Computed values

When Al2Lu [Fd-3m, no. 227] (0.2 at.% excess Al) is calculated with RPBE + dilute-defect thermodynamics (remark: the same calculation in r2SCAN missed its lab check on diffusion in compounds; a lower path may exist), the total effective activation energy Q for diffusion by Lu_i at 300 °C, sum of interstitial formation and migration terms is 7.07 eV.